DFT results

Compound & Case & Theory & Remark & Result \\
\hline
intermediate for Si-O bond breaking in wet etching of SiO2 by aqueous OH⁻ (cluster model Si(OH)2F-OSiH3) & 3 further explicit waters, etchant at 1 mol/L, associative path; at this point: adduct & ωB97M-V/SMD//B3LYP-D4 & - & bond order (Wiberg) of the Si–O linkage to the departing fragment 0.53; partial charge on the central Si from IAO population analysis 1.90 e; IAO atomic charge on the departing O atom -1.02 e \\
amorphous mixed oxide of indium, gallium and zinc in the atomic proportions 1:1:2 & H atom (neighbours Zn at 1.64 Å (which has 3 O), Zn at 1.84 Å (4 O); nearest O at 2.31 and 2.56 Å) at an O vacancy holding one H (charge 0; as H on metal; the missing O was bonded to 1 In, 1 Ga and 2 Zn; nearest metals In at 2.0 Å, In at 2.0 Å, Zn at 2.1 Å, Ga at 2.6 Å and Zn at 3.3 Å) & LAK on r2SCAN geometries & not checked against measurements; a learned potential made the glass; it may ionize in a larger cell; this form is never the stable one in HSE06 & ¹H a_iso 11.3 MHz; A_min(¹H) (hyperfine principal value of smallest magnitude) 10.4 MHz; ¹H A-tensor principal value (middle by absolute value) 10.9 MHz; largest-magnitude principal value of the ¹H hyperfine tensor 12.6 MHz \\
bare W(110) & surface W atom (bonded to 10 W, and to O and Cl of the adsorbate; 0.1 Å above the adsorbate-free surface's top heavy atom) beside intact adsorbed MoO2Cl2, coverage 0.88 per nm² & r2SCAN on r2SCAN+rVV10 geometries & partly dissociated, with a bond stretched by over 18%; at best metastable, as a reacted form is lower & Bader charge on W in the ground state 0.43 e; Bader charge of W with the core hole (hole charge included) -0.12 e \\
a shorted capacitor of polar (Pca21) ZrO2 (001) between Ta(110) electrodes & 8 cation planes thick, bcc Ta strained to fit the film, abrupt single-domain model, polarization counted from cubic fluorite & PBEsol on r2SCAN+rVV10 geometries & not checked against measurements & out-of-plane E-field in the film (negative if depolarizing) 0.9 MV/cm \\